When Cu<sub>5</sub>GeP in #123 is calculated with G₀W₀@r2SCAN, the lifetime of electrons at 2 eV by G0W0 is 17.2 fs, the inelastic mean free path of electrons at 2 eV by G0W0 is 11.6 nm, the inelastic mean free path of electrons at 5 eV by G0W0 is 2.8 nm, the lifetime of holes at 2 eV by G0W0 is 12.7 fs and the inelastic mean free path of holes at 2 eV by G0W0 is 4.1 nm. When AlB2-type MgB<sub>2</sub> is calculated with G₀W₀@r2SCAN, the lifetime of electrons at 2 eV by G0W0 is 6.8 fs, the inelastic mean free path of electrons at 2 eV by G0W0 is 9.1 nm, the inelastic mean free path of electrons at 5 eV by G0W0 is 2.6 nm, the lifetime of holes at 2 eV by G0W0 is 4.6 fs and the inelastic mean free path of holes at 2 eV by G0W0 is 3.9 nm. We ran G₀W₀@r2SCAN on parkerite-type Rh<sub>3</sub>Bi<sub>2</sub>S<sub>2</sub> and found that its lifetime of electrons at 2 eV by G0W0 is 6.7 fs, its inelastic mean free path of electrons at 2 eV by G0W0 is 2.5 nm, its inelastic mean free path of electrons at 5 eV by G0W0 is 1.9 nm, its lifetime of holes at 2 eV by G0W0 is 4.2 fs and its inelastic mean free path of holes at 2 eV by G0W0 is 0.64 nm. When Tl<sub>4</sub>Pb<sub>4</sub>Sn in #139 is calculated with G₀W₀@r2SCAN, the lifetime of electrons at 2 eV by G0W0 is 10.0 fs, the inelastic mean free path of electrons at 2 eV by G0W0 is 10.1 nm, the inelastic mean free path of electrons at 5 eV by G0W0 is 1.76 nm, the lifetime of holes at 2 eV by G0W0 is 9.0 fs and the inelastic mean free path of holes at 2 eV by G0W0 is 6.0 nm.